Calculated properties

Pd5SnSi (space group P4/mmm) | r²SCAN | modulus of elasticity in shear 66.2 GPa | modulus of elasticity 176 GPa | ν 0.33 | ρ 10.3 g/cc | bulk modulus under hydrostatic loading 172 GPa | elastic anisotropy index Aᵁ 0.47
tetragonal CrRh4 (space group I4/m, No. 87) | r²SCAN | heat of formation -0.09 eV per atom
monoclinic Hf2Si4W3 (space group P21/c, No. 14) | r²SCAN | DOS at EF 0.51 per eV per atom
rhombohedral Ba2Cu6GaSi (space group R-3m, No. 166) | r²SCAN | magnitude of the Cu quadrupole coupling constant 18.1 MHz | max. NQR freq. (Cu) 9.57 MHz | EFG Vzz (Ga) -1.63 ×10²¹ V/m² | (Vxx − Vyy)/Vzz at the Ga site 0.00 | magnitude of the Ga quadrupole coupling constant 6.76 MHz | max. NQR freq. (Ga) 3.38 MHz